Task: estimate the PBE0-D3(BJ)/SMD//B3LYP-D4 result for the breaking of the Ge–H bond in Ge(OH)3-H by aqueous OH⁻ (with 3 extra explicit water molecules and 1 M etchant, via an associative route other than the lowest route identified) (remark: this method missed its lab check; ωB97M-V's barriers for Ge and SiGe are far above those from measured etch rates).
Answer: Gibbs free energy of activation ΔG‡ at 25 °C for the greatest climb from the reactants or any previously reached minimum 102.2 kJ/mol

Q: What does r²SCAN-D4//ωB97X-D3(BJ) give for homolytic cleavage of the Sc–H bond in gaseous ScH (remark: not checked against measurements; a ground state's spin is unsure)?
A: The bond dissociation energy at 0 K is 2.57 eV.

Task: estimate the rev-vdW-DF2 on r²SCAN+rVV10 geometries result for a single W atom on free-standing graphene with a three-atom vacancy (remark: the same calculation in r2SCAN+rVV10 missed its lab check; may not be converged).
Answer: energy at the top of the pass-through barrier, relative to the atom far from the sheet -9.60 eV and ΔETS for passing through the sheet (ref. adatom on pristine sheet) -8.92 eV

Q: What does harmonic transition-state theory on optB88-vdW//rev-vdW-DF2 give for CHC(O)CCHCHC(a) → CCHCHCCO(a) + CH(a) on the rhodium (211) surface (remark: the same calculation in rev-vdW-DF2 missed its lab check on barriers)?
A: The log₁₀ of the forward rate constant kf (s⁻¹) at 200 °C is 4.3, the log₁₀ of the forward rate constant kf (s⁻¹) at 300 °C is 5.9, the log₁₀ of the forward rate constant kf (s⁻¹) at 400 °C is 7.1 and the log10 kb (s⁻¹ per site, unit coverages) at 300 °C is 3.2.